Pt2NiAg2Cu7 (space group Pmm2), -1% (001) biaxial strain | RPBE | density of states within about 0.4 eV of the Fermi level 0.450 states/eV per atom
Sr3Fe4Pb4 (space group Immm) | DFT (PBE) | lattice constant a 5.011 Å | lattice constant b 7.273 Å | lattice constant c 15.49 Å
PdSe2 (space group Pa-3), -1.5% (110) biaxial strain | PET-OMAD-S (machine-learned potential) | energy relative to the unstrained cell 2.389 meV/atom | mean in-plane stress, positive in tension -1.323 GPa
ordered Sc0.5Al0.5N (space group P4/mmm), +3% (100) biaxial strain | PW91 | volume 10.7 Å³ per atom